BEEF-vdW on rev-vdW-DF2 geometries run on clean Cu₂O(111), ordered monolayer of the phosphonic acid C2H7O3P (R-PO(OH)2 → RPO3H* + H*, R = ethyl, H* on a surface anion), surface density 4.84 molecules per nm², 3 in each cell (remark: this kind of calculation missed its lab check; such changes were mostly too negative; a non-stoichiometric surface may be more stable; not every molecule is bonded to the surface; protons moved, so the layer isn't quite the equation's product; includes a rearrangement of the surface) finished: work function shift ΔΦ on coating (vacuum-level step, excluding band bending) = -0.99 eV
optB88-vdW on rev-vdW-DF2 geometries run on bare (1̄11)-oriented monoclinic ZrO₂ surface, ordered monolayer of the thiol C10H5F17S (R-SH → RS* + H*, R = 1H,1H,2H,2H-perfluorodecyl, H* on a surface anion), surface density 2.25 molecules per nm², 1 in each cell (remark: this kind of calculation missed its lab check; such changes were mostly too negative) finished: work function shift ΔΦ on coating (vacuum-level step, excluding band bending) = 0.58 eV
r²SCAN+rVV10 on rev-vdW-DF2 geometries run on clean TiN(100), ordered monolayer of the carboxylic acid C5H10O2 (R-COOH → RCOO* + ½ H2, R = butyl), surface density 3.2 molecules per nm², 2 in each cell (remark: this kind of calculation missed its lab check; such changes were mostly too negative) finished: work function change upon coating = 0.31 eV
optB88-vdW on rev-vdW-DF2 geometries run on adsorbate-free Cu(100) surface, ordered monolayer of the alkyne C6H10 (R-C≡CH → RCC* + ½ H2, R = butyl), surface density 3.94 molecules per nm², 1 in each cell (remark: this kind of calculation missed its lab check; such changes were mostly too negative; noisy by about 0.05 eV) finished: work function change upon coating = -1.53 eV
optB88-vdW on rev-vdW-DF2 geometries run on adsorbate-free Mo(110) surface, ordered monolayer of the carboxylic acid C11H5F17O2 (R-COOH → RCOO* + ½ H2, R = 1H,1H,2H,2H-perfluorodecyl), surface density 3.58 molecules per nm², 1 in each cell (remark: this kind of calculation missed its lab check; such changes were mostly too negative; noisy by about 0.05 eV; a carboxylate has bent over, and binds through its carbon too) finished: work function change upon coating = 0.81 eV
r²SCAN+rVV10 on rev-vdW-DF2 geometries run on clean anatase TiO₂(101) surface, ordered monolayer of the phosphonic acid C11H25O4P (R-PO(OH)2 → RPO3H* + H*, R = 11-hydroxyundecyl, H* on a surface anion), surface density 2.58 molecules per nm², 1 in each cell (remark: this kind of calculation missed its lab check; such changes were mostly too negative) finished: work function shift ΔΦ on coating (vacuum-level step, excluding band bending) = -0.76 eV
r²SCAN+rVV10 on rev-vdW-DF2 geometries run on bare (001)-oriented monoclinic HfO₂ surface, ordered monolayer of the carboxylic acid C9H18O2 (R-COOH → RCOO* + H*, R = octyl, H* on a surface anion), surface density 3.79 molecules per nm², 1 in each cell (remark: this kind of calculation missed its lab check; such changes were mostly too negative; includes a rearrangement of the surface) finished: work function shift ΔΦ on coating (vacuum-level step, excluding band bending) = -1.98 eV
BEEF-vdW on rev-vdW-DF2 geometries run on bare W(110), ordered monolayer of the amine C4H11N (R-NH2 → RNH2*, R = butyl), 3.54 molecules per nm², 1 per cell (remark: this kind of calculation missed its lab check; such changes were mostly too negative) finished: work function change upon coating = -2.53 eV
rev-vdW-DF2 run on clean α-Al₂O₃(0001) surface, ordered monolayer of the thiol C12H26S (R-SH → RS* + H*, R = dodecyl, H* on a surface anion), surface density 2.56 molecules per nm², 1 in each cell (remark: this kind of calculation missed its lab check; such changes were mostly too negative) finished: work function shift ΔΦ on coating (vacuum-level step, excluding band bending) = 0.99 eV
rev-vdW-DF2 run on bare monoclinic WO3(001), ordered monolayer of the amine C18H39N (R-NH2 → RNH2*, R = octadecyl), 3.69 molecules per nm², 2 per cell (remark: this kind of calculation missed its lab check; such changes were mostly too negative) finished: work function shift ΔΦ on coating (vacuum-level step, excluding band bending) = -1.99 eV
rev-vdW-DF2 run on bare Ru(0001), ordered monolayer of the thiol C4H10S (R-SH → RS* + ½ H2, R = butyl), 4.54 molecules per nm², 2 per cell (remark: this kind of calculation missed its lab check; such changes were mostly too negative) finished: work function change upon coating = -2.34 eV
BEEF-vdW on rev-vdW-DF2 geometries run on adsorbate-free Co(0001) surface, ordered monolayer of the phosphonic acid C4H11O3P (R-PO(OH)2 → RPO3H* + ½ H2, R = butyl), surface density 4.76 molecules per nm², 1 in each cell (remark: this kind of calculation missed its lab check; such changes were mostly too negative) finished: work function change upon coating = -1.54 eV
r²SCAN+rVV10 on rev-vdW-DF2 geometries run on adsorbate-free Au(111) surface, ordered monolayer of the thiol C6HF5S (R-SH → RS* + ½ H2, R = pentafluorophenyl), surface density 3.43 molecules per nm², 2 in each cell (remark: this kind of calculation missed its lab check; without the metal adatoms that real thiolates bind; such changes were mostly too negative; without the herringbone reconstruction) finished: work function change upon coating = 0.21 eV
r²SCAN+rVV10 on rev-vdW-DF2 geometries run on α-SiO₂(0001) (quartz) bearing 9.7 geminal Si-OH groups per nm², ordered monolayer of the aminosilane C10H17NSi (O-H* + R-SiMe2(NMe2) → O-SiMe2R* + HNMe2, R = phenyl), surface density 3.25 molecules per nm², 2 in each cell (remark: this kind of calculation missed its lab check; such changes were mostly too negative; includes a rearrangement of the surface) finished: work function shift ΔΦ on coating (vacuum-level step, excluding band bending) = -1.48 eV
rev-vdW-DF2 run on adsorbate-free Ag(111) surface, ordered monolayer of the thiol C6H5F9S (R-SH → RS* + ½ H2, R = 1H,1H,2H,2H-perfluorohexyl), surface density 2.78 molecules per nm², 1 in each cell (remark: this kind of calculation missed its lab check; without the metal adatoms that real thiolates bind; such changes were mostly too negative) finished: work function change upon coating = 0.34 eV
rev-vdW-DF2 run on adsorbate-free Ta(110) surface, ordered monolayer of the thiol C6H6S (R-SH → RS* + ½ H2, R = phenyl), surface density 4.35 molecules per nm², 2 in each cell (remark: this kind of calculation missed its lab check; such changes were mostly too negative) finished: work function change upon coating = -2.09 eV
r²SCAN+rVV10 on rev-vdW-DF2 geometries run on (111) face of Si with one Si–H bond per top-layer atom, ordered monolayer of the alkene C10H20 (Si-H* + R-CH=CH2 → Si-CH2CH2R*, R = octyl), surface density 5.21 molecules per nm², 2 in each cell (remark: this kind of calculation missed its lab check; such changes were mostly too negative) finished: work function shift ΔΦ on coating (vacuum-level step, excluding band bending) = -0.89 eV
r²SCAN+rVV10 on rev-vdW-DF2 geometries run on Ge(100)-(2×1), with one H on each dimer atom, ordered monolayer of the alkene C20H40 (Ge-H* + R-CH=CH2 → Ge-CH2CH2R*, R = octadecyl), 3.13 molecules per nm², 1 per cell (remark: this kind of calculation missed its lab check; such changes were mostly too negative) finished: work function shift ΔΦ on coating (vacuum-level step, excluding band bending) = -0.67 eV
optB88-vdW on rev-vdW-DF2 geometries run on bare Ir(111), ordered monolayer of the carboxylic acid C19H38O2 (R-COOH → RCOO* + ½ H2, R = octadecyl), 3.93 molecules per nm², 1 per cell (remark: this kind of calculation missed its lab check; such changes were mostly too negative; noisy by about 0.05 eV) finished: work function change upon coating = -2.03 eV
rev-vdW-DF2 run on bare rutile SnO2(110), ordered monolayer of the thiol C12H26S (R-SH → RS* + H*, R = dodecyl, H* on a surface anion), 3.11 molecules per nm², 2 per cell (remark: this kind of calculation missed its lab check; sensitive to the slab's thickness; such changes were mostly too negative) finished: work function shift ΔΦ on coating (vacuum-level step, excluding band bending) = -1.43 eV
r²SCAN+rVV10 on rev-vdW-DF2 geometries run on adsorbate-free Pt(111) surface, ordered monolayer of the thiol C12H10S (R-SH → RS* + ½ H2, R = biphenyl-4-yl), surface density 4.28 molecules per nm², 2 in each cell (remark: this kind of calculation missed its lab check; such changes were mostly too negative) finished: work function change upon coating = -2.27 eV